Computed values

## Rh in place of one Pt atom 4.0 Å below the Si-terminated PtSi(011) surface, axes b < a < c
rev-vdW-DF2 results
remark: this method missed its lab check on pure metals
substitutional energy of Rh at the Pt site (μ_Rh and μ_Pt from the pure solids): -0.53 eV

## Pd_Al in RhAl(110) (top surface layer, Al/Rh-terminated)
BEEF-vdW on rescaled rev-vdW-DF2 geometries results
remark: the same calculation in rev-vdW-DF2 missed its lab check on pure metals
substitutional energy of Pd at the Al site (μ_Pd and μ_Al from the pure solids): 1.70 eV
energy of segregation from the corresponding site 4.3 Å deep to this site (negative if favorable): -0.73 eV

## Si/Ti-terminated C54-TiSi2(131) with one Ti atom at 4.6 Å depth replaced by Nb, a < b < c setting
BEEF-vdW on rescaled rev-vdW-DF2 geometries results
remark: the same calculation in rev-vdW-DF2 missed its lab check on pure metals
substitutional energy of Nb at the Ti site (μ_Nb and μ_Ti from the pure solids): -0.03 eV

## Nb in place of one Rh atom 4.5 Å below the stepped Rh(211) surface
rev-vdW-DF2 results
remark: this method missed its lab check on pure metals
substitutional energy of Nb at the Rh site (μ_Nb and μ_Rh from the pure solids): -1.67 eV

## Ga_Ni defect 1.6 Å beneath the Ni/Si-terminated (010) surface of NiSi, axis convention b < a < c
r²SCAN+rVV10 on rescaled rev-vdW-DF2 geometries results
remark: the same calculation in rev-vdW-DF2 missed its lab check on pure metals; metastable, as a structure with a displaced host atom lies lower
formation energy of substitutional Ga on the Ni site relative to GaH3(g) − 3/2 H2(g) and ferromagnetic Ni(s): 0.45 eV
energy of segregation from the corresponding site 5.0 Å deep to this site (negative if favorable): -0.53 eV

## Mg_Co defect 1.9 Å beneath the Co/Si-terminated (110) surface of CoSi2, Mg displaced from the lattice site after relaxation
BEEF-vdW on rescaled rev-vdW-DF2 geometries results
remark: the same calculation in rev-vdW-DF2 missed its lab check on pure metals; a host atom moved far off its site; metastable, as the impurity lies over 1 eV lower away from the site
Mg-on-Co substitutional formation energy E_form with chemical potentials from the elemental solids (Co ferromagnetic): 2.06 eV
energy of segregation from the corresponding site 3.8 Å deep to this site (negative if favorable): -1.06 eV

## Ir substituting for one Ru atom 3.9 Å beneath the stepped Ru(10-15) surface
RPBE on rescaled rev-vdW-DF2 geometries results
remark: the same calculation in rev-vdW-DF2 missed its lab check on pure metals
substitutional energy of Ir at the Ru site (μ_Ir and μ_Ru from the pure solids): -0.21 eV

## Nb in place of one Si atom 2.7 Å below the Si-terminated IrSi(011) surface, axes b < a < c
BEEF-vdW on rescaled rev-vdW-DF2 geometries results
remark: the same calculation in rev-vdW-DF2 missed its lab check on pure metals; a whole plane shifted sideways, so it may depend on the slab's size
substitutional energy of Nb at the Si site (μ_Nb and μ_Si from the pure solids): 0.84 eV